First-principles data

| Formula | Space group | Method | Calculated electronic band gap [eV] | experiment |
|---|---|---|---|---|
| rock-salt CaSe | Fm-3m | DFT-PBEsol | 1.9 | band gap = 3.85 eV (NaCl type, single crystal, 2 K, indirect, X conduction band to Γ valence band) |